Computed values

otherwise hydrogen-covered silicon (001)-(2×1) surface with SB steps in the rebonded configuration, reaction H2Se(g) → SeH* + H* (dissociative adsorption) at two neighbouring rebonded atoms at a step's foot (bare Si and bare Si), 4.73 nm² cell / transition-state theory on rev-vdW-DF2//r2SCAN+rVV10 (remark: r2SCAN+rVV10 missed its lab check on barriers) / log10 of the reaction rate per free site in s⁻¹ from the gas at 1 Torr and 600 °C 4.5 / log10 of the reaction rate per free site in s⁻¹ from the gas at 1 Torr and 800 °C 4.3 / log10 of the reaction rate per free site in s⁻¹ from the gas at 1 Torr and 1000 °C 4.1
amorphous SiO2 with 1.4 free OH per nm², etch step (*O)3Si(OH) + HCl(g) → (*O)3SiCl + H2O(g) (HCl replacing OH), at the Si that starts bonded to O at 1.62, O at 1.63, O at 1.65 and O at 1.66 Å, whose 1.62 Å bond breaks, 1.45 nm² cell / transition-state theory on HSE06-D3(BJ)//r2SCAN+rVV10 with a CCSD(T) cluster correction (remark: r2SCAN+rVV10 missed its lab check on barriers; one patch of a glass that a learned potential made; one site of one small amorphous model; the surface is metastable, as it has a lower form) / log10 of the reaction rate per free site in s⁻¹ from the gas phase at 1 Torr and 25 °C -14.6 / log10 of the reaction rate per free site in s⁻¹ from the gas phase at 1 Torr and 250 °C -7.3 / log10 of the reaction rate per free site in s⁻¹ from the gas phase at 1 Torr and 600 °C -3.4 / log10 of the elementary-step rate constant in s⁻¹ from the adsorbed state at T = 25 °C -10.6 / log10 of the elementary-step rate constant in s⁻¹ from the adsorbed state at T = 250 °C -1.1 / log10 of the elementary-step rate constant in s⁻¹ from the adsorbed state at T = 600 °C 3.9